First-principles data

compound, case, theory, remark, result
Mg substituting for Al at the coincidence interface of RuAl(110) with O-terminated α-quartz SiO2(0001), "one solute atom per 1.26 nm², matched at 10:6 surface cells, rotated by 0°, SiO2 strained by 1.1% and -1%", GGA-PBEsol, "not checked against measurements; an idealized interface, with no sites tried inside the SiO2; the partner has distorted; the interface was relaxed in a higher electronic state", "segregation energy at the most stable site, relative to a substitutional site in bulk RuAl (negative = favorable segregation) -2.09 eV"
P occupying a Ru site at the coincidence-site-lattice Σ9 (221)[1-10] symmetric tilt boundary in CsCl-type RuAl, "solute on the Ru site 1.6 Å away from the interface plane, boundary area of 0.80 nm² per solute atom", r²SCAN, not checked against measurements; the solute relaxes over 1 Å off that site, ΔE_seg from a substitutional site in bulk RuAl (negative = attractive) -1.68 eV